DFT results

Compound, Symmetry, Functional, Result, observed
BeNaSb, P63/mmc, DFT (r2SCAN), crystallographic density D_x 3.68 g/cm^3; energy relative to the most stable decomposition products 3 meV per atom; cohesive energy E_c 2.78 eV per atom, "density = 3.71 g/cm³ (Ni2In type, directly measured density)"
KLi2O3H3, P21/m, r2SCAN+rVV10, net spin moment 0.00 μ_B/atom, -
CrNaK2F6, P4/mmm, hybrid DFT (HSE06), HSE06 band gap reduction on ferromagnetic spin alignment 0.62 eV; HSE06 band gap E_g for ferromagnetic ordering 4.13 eV, -
VKTe2, P-3m1, DFT (PBE), atomic volume 30.0 Å³ per atom, -